Calculated properties

the gas-phase dissociation TeMe(NiPr2) → TeMe + NiPr2 was studied in ωB97M-V//ωB97X-D3(BJ) (remark: not checked against measurements), where its BDE(0 K) equals 1.66 eV.

Within PBE0-D3(BJ)//ωB97X-D3(BJ), the gas-phase dissociation Zr(OMe)4(OMe2) → Zr(OMe)3(OMe2) + OCH3 (remark: not checked against measurements) is found to have a BDE(0 K) of 4.61 eV.

the gas-phase dissociation MnCp(CO)2(CNMe) → MnCp(CO)2 + CNMe (CNMe: methyl isocyanide) was studied in ωB97M-V//ωB97X-D3(BJ) (remark: not checked against measurements; the double hybrid and the other functionals disagree; a ground state's spin is unsure), where its BDE(0 K) equals 1.80 eV.

cleavage of the FeBr(CO)2–CO bond in gas-phase FeBr(CO)3 was studied in CCSD(T)//ωB97X-D3(BJ) (remark: not checked against measurements; some of this molecule's thresholds have a large triples correction; a ground state's spin is unsure), where its BDE(0 K) equals 1.03 eV.

the gas-phase dissociation TiF4(NCMe) → TiF3(NCMe) + F (NCMe: acetonitrile) was studied in CCSD(T)//ωB97X-D3(BJ) (remark: not checked against measurements; some of this molecule's thresholds have a large triples correction), where its BDE(0 K) equals 5.45 eV.

Within PBE0-D3(BJ)//ωB97X-D3(BJ), the gas-phase dissociation As(NH2)(NHtBu)2 → As(NHtBu)2 + NH2 (remark: not checked against measurements) is found to have a BDE(0 K) of 2.85 eV.

the gas-phase dissociation WCl5(NEt2) → WCl5 + NEt2 was studied in PBE0-D3(BJ)//ωB97X-D3(BJ) (remark: not checked against measurements), where its BDE(0 K) equals 2.08 eV.

the gas-phase dissociation AsH(NEt2)2 → As(NEt2)2 + H was studied in ωB97M-V//ωB97X-D3(BJ) (remark: not checked against measurements), where its BDE(0 K) equals 2.82 eV.

the gas-phase dissociation WCl5(NHtBu) → WCl4(NHtBu) + Cl was studied in PBE0-D3(BJ)//ωB97X-D3(BJ) (remark: not checked against measurements), where its BDE(0 K) equals 2.01 eV.

the gas-phase dissociation Sc(OH)(OiPr)2 → Sc(OH)(OiPr) + OiPr was studied in ωB97M-V//ωB97X-D3(BJ) (remark: not checked against measurements), where its BDE(0 K) equals 4.95 eV.

Within B2GP-PLYP-D3(BJ)//ωB97X-D3(BJ), the gas-phase dissociation NbCl5(OMe2) → NbCl5 + Me2O (remark: not checked against measurements) is found to have a BDE(0 K) of 0.83 eV.

the gas-phase dissociation ZnMe2(NCMe) → ZnMe2 + MeCN (NCMe: acetonitrile) was studied in CCSD(T)//ωB97X-D3(BJ) (remark: not checked against measurements), where its BDE(0 K) equals 0.22 eV.

the gas-phase bond fission of AsCl2(NiPr2) yielding AsCl(NiPr2) + Cl was studied in B2GP-PLYP-D3(BJ)//ωB97X-D3(BJ) (remark: not checked against measurements), where its BDE(0 K) equals 3.29 eV.

Within CCSD(T)//ωB97X-D3(BJ), the gas-phase dissociation 4-MeOC6H4NH2 → C7H7O (SMILES COc1cc[c]cc1) + NH2 (parent molecule: 4-methoxyaniline) (remark: not checked against measurements) is found to have a BDE(0 K) of 4.38 eV.

the gas-phase dissociation YH(tBu)2 → Y(tBu)2 + H was studied in r²SCAN-D4//ωB97X-D3(BJ) (remark: not checked against measurements), where its BDE(0 K) equals 2.93 eV.

Within B2GP-PLYP-D3(BJ)//ωB97X-D3(BJ), the gas-phase dissociation MoCl(NCMe)2 → MoCl(NCMe) + MeCN (NCMe: acetonitrile) (remark: not checked against measurements; a ground state's spin is unsure) is found to have a BDE(0 K) of 2.17 eV.

the gas-phase dissociation SiCl3(OSiMe3) → SiCl3 + OSiMe3 was studied in CCSD(T)//ωB97X-D3(BJ) (remark: not checked against measurements), where its BDE(0 K) equals 6.01 eV.

Within r²SCAN-D4//ωB97X-D3(BJ), the gas-phase dissociation NbCl4(OtBu) → NbCl3(OtBu) + Cl (remark: not checked against measurements) is found to have a BDE(0 K) of 3.43 eV.

Within ωB97M-V//ωB97X-D3(BJ), the gas-phase dissociation IrCp(vtms)(CO) → IrCp(CO) + SiMe3(vinyl) (vtms: vinyltrimethylsilane) (remark: not checked against measurements; a ground state's spin is unsure) is found to have a BDE(0 K) of 2.70 eV.

the gas-phase dissociation SnF(hmds) → SnF + hmds (hmds: bis(trimethylsilyl)amido) was studied in ωB97M-V//ωB97X-D3(BJ) (remark: not checked against measurements), where its BDE(0 K) equals 3.57 eV.

Within r²SCAN-D4//ωB97X-D3(BJ), the gas-phase dissociation SbCl2(OiPr) → SbCl(OiPr) + Cl (remark: not checked against measurements) is found to have a BDE(0 K) of 3.58 eV.

the gas-phase dissociation W(CO)5(NMe3) → W(CO)4(NMe3) + CO was studied in PBE0-D3(BJ)//ωB97X-D3(BJ) (remark: not checked against measurements), where its BDE(0 K) equals 1.82 eV.

Within PBE0-D3(BJ)//ωB97X-D3(BJ), the gas-phase dissociation BMe3(OMe2) → BMe2(OMe2) + CH3 (remark: not checked against measurements) is found to have a BDE(0 K) of 4.05 eV.